Simulation summary

r²SCAN gives BNa3S3 (C2/c) a specific heat c_v at 298 K of 0.855 J/g·K.
r2SCAN+U predicts that CdV2(P2O7)2 (P-1) has a specific heat c_v at 298 K of 0.597 J/g·K.
r2SCAN+U gives Cl2Fe2O5Sr3 (I4/mmm) a specific heat c_v at 298 K of 0.488 J/g·K.
r2SCAN+rVV10 predicts that O3PbTi (R-3) has a specific heat c_v at 298 K of 0.325 J/g·K.
r2SCAN+rVV10 predicts that As3LaMg3 (R-3) has a specific heat c_v at 298 K of 0.372 J/g·K.
r²SCAN predicts that MgN2Zr (Pnma) has a specific heat c_v at 298 K of 0.516 J/g·K.
r2SCAN+U gives F4OV2 (C2/c) a specific heat c_v at 298 K of 0.728 J/g·K.
r2SCAN+U+rVV10 predicts that O8S2V (C2/m) has a specific heat c_v at 298 K of 0.708 J/g·K.
r²SCAN predicts that CuGaSTe (I212121) has a specific heat c_v at 298 K of 0.319 J/g·K.
r2SCAN+rVV10 predicts that Cd2SSe2Zn (Cmc21) has a specific heat c_v at 298 K of 0.294 J/g·K.
r²SCAN gives black dioptase (CuSiO3) (R-3) a specific heat c_v at 298 K of 0.588 J/g·K.
r²SCAN predicts that ClLuO3Ti (C2/m) has a specific heat c_v at 298 K of 0.387 J/g·K.
r²SCAN gives Cr3GaHfSe8 (R3m) a specific heat c_v at 298 K of 0.294 J/g·K.
r2SCAN+U gives CaFe2O14P4 (P-1) a specific heat c_v at 298 K of 0.677 J/g·K.
r²SCAN predicts that OSeZr (P213) has a specific heat c_v at 298 K of 0.347 J/g·K.
r²SCAN gives CaMn2PN (Cmcm) a specific heat c_v at 298 K of 0.546 J/g·K.
r²SCAN predicts that CaCrO6Te (P-31c) has a specific heat c_v at 298 K of 0.515 J/g·K.
r²SCAN predicts that Cu2GeMnS4 (I-42m) has a specific heat c_v at 298 K of 0.471 J/g·K.
r2SCAN+U predicts that Rb2NaMnF6 (I4/mmm) has a specific heat c_v at 298 K of 0.611 J/g·K.
r2SCAN+rVV10 predicts that F5GeSb (P1) has a specific heat c_v at 298 K of 0.528 J/g·K.
r2SCAN+rVV10 gives Cl5KPb2 (P21/c) a specific heat c_v at 298 K of 0.307 J/g·K.
r²SCAN gives NZP-type CdO24P6Zr4 a specific heat c_v at 298 K of 0.548 J/g·K.
r²SCAN gives FNbO2 (Cc) a specific heat c_v at 298 K of 0.544 J/g·K.
r²SCAN predicts that CaMg2O7Ti2 (Cmc21) has a specific heat c_v at 298 K of 0.764 J/g·K.
r2SCAN+U gives F6TiV (R-3) a specific heat c_v at 298 K of 0.770 J/g·K.
r2SCAN+rVV10 gives Br4Cs2O2U (P21/c) a specific heat c_v at 298 K of 0.242 J/g·K.
r²SCAN predicts that CdO4S (Cmcm) has a specific heat c_v at 298 K of 0.480 J/g·K.
r²SCAN gives BaGe2O7Ti (C2) a specific heat c_v at 298 K of 0.464 J/g·K.
r2SCAN+rVV10 gives SeTe2Zn3 (Cc) a specific heat c_v at 298 K of 0.270 J/g·K.
r²SCAN predicts that GeLi2O3 (Cmc21) has a specific heat c_v at 298 K of 0.786 J/g·K.
r2SCAN+rVV10 gives BaCa5Te6 (C2/m) a specific heat c_v at 298 K of 0.263 J/g·K.
r²SCAN predicts that As2Ca4S (I-42d) has a specific heat c_v at 298 K of 0.482 J/g·K.